Simulation summary

When trigonal F48 Mn16 Sr7 Zn1 (space group P31m, #157) is calculated with r2SCAN, the E_form is -3.21 eV per atom.

When triclinic Al7 At1 Au23 La16 Ni1 (space group P1, #1) is calculated with r2SCAN, the V/N is 24.3 A^3/atom.

When a (1 0 0)-oriented surface of monoclinic Cs1 Rb1 Si2 (space group C2/c, #15) is calculated with band alignment in G0W0 (on r²SCAN's bands), the ionization energy (G0W0) is 2.99 eV and the E_vac − E_CBM (G0W0, most stable face) is 0.60 eV.

When hexagonal phosphorus(V) fluoride (space group P6_3/mmc, #194) is calculated with r²SCAN+rVV10, the E_form is -2.83 eV per atom.

When orthorhombic Hf1 N1 O3 Rb2 Y1 (space group Cmce, #64) is calculated with r²SCAN+rVV10, the shear modulus μ is 58 GPa and the elastic modulus is 147 GPa.

We ran the study of adsorption in HSE06+D4 (starting from r²SCAN+rVV10's structures) on a (10-110)-oriented surface of rhombohedral Ca4 Hf1 P2 Se3 (space group R-3m, #166) (slab: large) and found that its energy of adsorption of CO from the D4-corrected HSE06 hybrid functional is -0.83 eV.

When the (11-20) surface of RhTe (space group P63/mmc) is calculated with r2SCAN, the work function φ is 4.61 eV.

When rhombohedral Bi1 Ga24 In8 P31 (space group R3m, #160) is calculated with r²SCANh, the V/N is 21.7 A^3/atom.

When Rb2Mg5B4N8 (space group C2/c) is calculated with r2SCAN, the V/N is 15.9 A^3/atom.

When Li4YbMg4 (space group I4/mmm) is calculated with r2SCAN, the magnetization M is 0.00 μB per atom.

We ran r2SCAN on Ca7SnNb8F48 (space group P1) (remark: the magnetic order is undecided) and found that its largest atomic magnetic moment is 0.49 μ_B, its magnetic polarization J is 0.08 T and its energetic preference for ferromagnetism over the lowest-lying alternative ordering is 0.0 meV per magnetic atom.

We ran r²SCAN+rVV10 on a (1 0 2)-oriented surface of tetragonal cesium azide and found that its surface formation energy is 0.25 J m-2.

We ran r2SCAN on tetragonal Ge1 Mn6 Si1 (space group P4/mmm, #123) and found that its magnetization M is 0.28 μB per atom.

We ran r2SCAN on tetragonal As1 Ga1 O3 Sr2 Zn1 (space group P4/nmm, #129) and found that its E_form is -2.09 eV per atom.

When hexagonal poly(carbon monofluoride) (space group P6_3mc, #186) is calculated with r²SCAN+rVV10, the magnetization M is 0.00 μB per atom.

We ran r2SCAN on a (1 1 0)-oriented surface of tetragonal Ga1 Ge2 Lu3 Mg2 O12 (space group I4_1/a, #88) (remark: may be polar) and found that its surface formation energy is 2.03 J m-2.